Simulation summary

[HSE06+D3] CO2 [Pa-3], external pressure of 2 GPa (remark: doubtful: two programs disagree under rVV10): change in volume = -14.40 %
[DFT-r2SCAN] AgSn2Br5 [C2/c] (remark: without LO-TO splitting): top optical phonon = 176 cm-1